Crystal; Space group; System; Method; Result
TiV2NiSi2; R-3m; -3% biaxial strain in the (0001) plane; PET-OMat-S (machine-learned potential); "ΔE vs. the undeformed cell 13.07 meV/atom; ⟨σ_∥⟩ (tension positive) -4.709 GPa"
K2BaCd2Te4; C2/m; -; DFT-PBEsol; formation energy -0.9 eV per atom
Ge1 Pb1 Sn2; P-6m2; -; PET-OMAD-S (machine-learned potential); softest optical mode frequency at q = 0 (negative if unstable) 19.58 cm⁻¹
Nb1 O4 Ti1; I-4m2; -; DFT-PBEsol; net magnetic moment μ 0.1 μ_B/atom